Computed values

| Compound | Space group | Case | Functional | Remark | Result |
|---|---|---|---|---|---|
| Cr2Co3Ir3 | No. 69 | +0.75% [100] uniaxial strain | SevenNet-l3i5 (machine-learned potential) | - | strain energy per atom 0.213 meV per atom; applied uniaxial stress (σ > 0 for tension) 0.753 GPa |
| Sc2ZnSb4 | No. 115 | -0.8% (001) biaxial strain | DFT (PBEsol) | doubtful | strain energy per atom 1.059 meV per atom |
| L12 Pd3Sn | No. 221 | -3% (001) biaxial strain | DFT (PBEsol) | - | strain energy per atom 22.29 meV per atom; half-trace of the in-plane stress tensor (compression negative) -8.323 GPa |
| Pt3Al | Pm-3m | +2% biaxial strain in the (111) plane | MEAM (force field) | - | strain energy per atom 12.46 meV per atom; half-trace of the in-plane stress tensor (compression negative) 6.577 GPa |
| Pb5CdSeTe5 | No. 156 | -0.8% (0001) biaxial strain | GFN1-xTB (tight binding) | - | strain energy per atom 0.746 meV per atom; half-trace of the in-plane stress tensor (compression negative) -0.453 GPa |
| Ag2Te3 | No. 43 | shear strain of +3.6% between the [001] and [100] directions | PET-OMAD-S (machine-learned potential) | - | strain energy per atom 1.775 meV per atom; shearing stress 0.531 GPa |
| φ-AgIn2 | No. 140 | +0.5% [110] uniaxial strain | HSEsol | doubtful: the k-mesh, or the interpolation on it, may be too coarse | strain energy per atom 0.074 meV per atom; applied uniaxial stress (σ > 0 for tension) 0.003 GPa |
| RaPtCl6 | No. 166 | +1.5% (0001) biaxial strain | PET-MAD-S 1.6 (machine-learned potential) | - | strain energy per atom 1.052 meV per atom; half-trace of the in-plane stress tensor (compression negative) 0.397 GPa |
| Ti3Mo4 | No. 139 | +0.8% (001) biaxial strain | EAM (force field) | - | strain energy per atom 1.831 meV per atom; half-trace of the in-plane stress tensor (compression negative) 2.261 GPa |
| Mg3S2Te | No. 164 | -3% [11-20] uniaxial strain | CHGNet 0.3.0 (machine-learned potential) | - | strain energy per atom 3.391 meV per atom; applied uniaxial stress (σ > 0 for tension) -1.709 GPa |
| rhombohedral As | - | -1% [1-100] uniaxial strain | rVV10 | - | strain energy per atom 0.643 meV per atom; applied uniaxial stress (σ > 0 for tension) -0.824 GPa |
| L10 VRh | - | [100] axis strained by +2%, remaining dimensions unchanged | PET-OMat-S (machine-learned potential) | - | strain energy per atom 5.955 meV per atom; applied uniaxial stress (σ > 0 for tension) 6.840 GPa |
| Zr4Au4AlGa3 | No. 215 | +3% [001] uniaxial strain | LDA+SOC | - | strain energy per atom 6.170 meV per atom; applied uniaxial stress (σ > 0 for tension) 3.322 GPa |
| Hf4AlC3 | No. 194 | +0.5% (11-20) biaxial strain | MACE-MPA-0 (machine-learned potential) | - | strain energy per atom 0.972 meV per atom; half-trace of the in-plane stress tensor (compression negative) 2.111 GPa |
| AgCo4 | No. 87 | +3% (001) biaxial strain | DFT (PBEsol) | - | strain energy per atom 9.933 meV per atom; half-trace of the in-plane stress tensor (compression negative) 3.881 GPa |
| Hf2CN4 | No. 164 | +3% (0001) biaxial strain | hybrid DFT (HSE06) | doubtful | strain energy per atom 20.89 meV per atom |